Simulation summary

Crystal; Symmetry; System; measured; Theory; Remark; Result
(0001)-oriented MnZn₃ surface; P6₃/mmc; t_film = 8.7 Å; -; vdW-DF; -; electron work function 4.03 eV
YTh₃P₈; Pm; -; -; GGA-PBEsol; doubtful: the cell and its end members may not have kept one structure; mixing energy relative to ThP₂ and YP₂ in the Pnma structure 18.85 meV atom⁻¹
SnPbTe2; P4/mmm; -; Pb0.50Sn0.50Te (alloy, NaCl type, Fm-3m): Debye temperature = 181.7 K (6.8e+19 carriers per cm³, from elastic constants); r2SCAN+rVV10; -; Debye characteristic temperature from elastic data 205.7 K
NaAg₃Ta₂Sb₂O₁₂; R3; -; -; GGA-PBEsol; doubtful: it includes the strain energy of another functional's geometry; E_form -1.72 eV per atom
3C-GeC; -; -; -; r2SCAN+rVV10; -; V/N 12.0 Å³ per atom
(001)-oriented bronze-phase TiO₂ surface; -; t_film = 12.5 Å; TiO2 (phase not stated): electron affinity = 3.9 eV; DFT-LDA; -; E_vac − E_CBM 4.74 eV
Rh₂SbSe₈; P-1; -; -; revPBE; doubtful: it includes the strain energy of another functional's geometry; mixing energy relative to Rh₃Se₈ and Sb₃Se₈ in the R-3 structure 30.21 meV atom⁻¹
TaMo₃N₄; C2/m; -; -; PET-OMat-S (machine-learned potential); -; V/N 10.3 Å³ per atom
ZrNb₃B₈; P6/mmm; neutral Zr on the Nb site, vs. pure elements, 24 atoms/cell; -; PET-MAD-S 1.6 (machine-learned potential); -; formation enthalpy -0.93 eV
PdNi₄; C2/m; -; -; EAM (force field); -; bulk modulus K 160 GPa
PtNiGe₂; P2₁/m; -; -; GGA-PBE; -; N(E) within ~0.2 eV of EF 0.350 states/eV per atom
wurtzite ZnSe; P63mc; (10-10) surface, 3.4 Å film; ZnSe (cubic, F-43m): electron affinity = 4.09 eV; GGA-PBEsol; -; E_vac − E_CBM 3.44 eV
ordered Mg₀.₇₅Zn₀.₂₅O; Pm-3m; Ag substitutional on Zn, on 1 of 4 sublattice sites; -; GGA-PBE; doubtful; "net μ_spin per cell 0.408 μB; largest local spin magnetic moment μ_spin 0.133 μB"
Zr2AlP; Pmn21; -; -; GGA-PBEsol; -; E_form -0.96 eV per atom
ordered W₀.₇₅Mo₀.₂₅SeTe; Pm; -; -; r2SCAN+rVV10; -; "unit-cell edge length a 6.098 angstrom; unit cell dimension b 3.382 angstrom; lattice parameter c 14.34 angstrom"
Co3Pd; Pmmm; (110) surface, 6.2 Å film; -; GGA-PBEsol; -; electron work function 5.14 eV
Ge5SiAsP5; Cm; -; -; r2SCAN+D3(BJ); -; reciprocal of the direction-averaged inverse hole effective mass 0.377 m₀
(11-20)-oriented In₂NSb surface; R3m; t_film = 5.8 Å; -; r2SCAN meta-GGA; doubtful: it includes the strain energy of another functional's geometry; surface energy σ 0.32 J m-2
(11-20)-oriented MoP surface; P-6m2; t_film = 8.1 Å; -; GGA-PBE; -; surface energy σ 2.40 J m-2
ordered AlAs₀.₅Sb₀.₅; P1; S substitutional on As (site 3 of 3), on 1 of 6 sublattice sites; -; r2SCAN meta-GGA; doubtful: it includes the strain energy of another functional's geometry; substitution energy 0.51 eV
AgInTe₂; P-4m2; -; -; r2SCAN meta-GGA; -; "Voigt–Reuss–Hill shear modulus 13.97 GPa; modulus of elasticity (Hill average) 37.74 GPa; elastic constant C11 65.86 GPa; elastic constant C12 24.34 GPa; elastic constant C13 36.00 GPa; elastic constant C33 54.13 GPa"
TiAl₂; -; slab model of the (010) surface, ~12 Å thick; -; WC; -; N(E) within ~0.2 eV of EF 0.478 states/eV per atom
MoWHO5; Imm2; far pair; -; r2SCAN meta-GGA; doubtful: it includes the strain energy of another functional's geometry; E(pair) − E(isolated defects) 0.059 eV
ordered Ga₀.₅Al₀.₅As; P1; Se substitutional on As (site 4 of 4), on 1 of 16 sublattice sites; -; r2SCAN meta-GGA; -; "unit-cell edge length a 4.050 angstrom; unit cell dimension b 6.935 angstrom; lattice parameter c 6.943 angstrom; mean distance between the dopant and its 4 nearest neighbours 2.555 angstrom; atomic volume change ΔΩ/Ω0 0.877 %"